Computed values

crystal & symmetry & case & functional & elastic Debye temperature [K] \\
\hline
tetragonal Ga2Al2Co2Mn & P4mm, #99 & 1 + 1 superlattice & PET-OMat-S (machine-learned potential) & 460.0 \\
Zr2WSiGe & Pmc21 & 2 + 2 superlattice & PET-MAD-S 1.6 (machine-learned potential) & 439.5 \\
Pt2B & Pnnm & - & r²SCAN & 279.4 \\
monoclinic ordered Sr0.5Ca0.5GeN & P21/m, #11 & 2 + 2 superlattice & r²SCAN & 394.6 \\
Cd3Zn3SeSTe4 & Pm & 1 + 1 superlattice & PET-MAD-S 1.6 (machine-learned potential) & 200.0 \\
AgNi & Cmmm & - & EAM (force field) & 258.5 \\
trigonal ordered Zr0.5Ti0.5MoMgC & P3m1, #156 & 1 + 1 superlattice & PET-OMat-S (machine-learned potential) & 427.9 \\
orthorhombic WMoBC2 & Imm2, #44 & 1 + 1 superlattice & PET-MAD-S 1.6 (machine-learned potential) & 544.7 \\
rhombohedral Cu3Cs2RbP2 & R-3m, #166 & - & GGA-PBEsol & 130.2 \\
orthorhombic Zr2CN & Pmmn, #59 & 2 + 2 superlattice & r²SCAN & 728.9 \\
trigonal MoCs2I3Br3 & P3m1, #156 & 1 + 1 superlattice & PET-OMat-S (machine-learned potential) & 69.66 \\
orthorhombic Pt2Co3Fe3 & Pmm2, #25 & 1 + 1 superlattice & PET-OMat-S (machine-learned potential) & 421.3 \\
orthorhombic BiGaInCoLa & Pmmm, #47 & 1 + 1 superlattice & vdW-DF & 191.7 \\
tetragonal Mn2WCrTi2 & P4mm, #99 & 1 + 1 superlattice & HSE & 518.5 \\
orthorhombic CuTiAu4 & Amm2, #38 & 1 + 1 superlattice & EAM (force field) & 193.2 \\
BaSrMgZnN & Pmmm & 1 + 1 superlattice & PET-MAD-S 1.6 (machine-learned potential) & 282.6 \\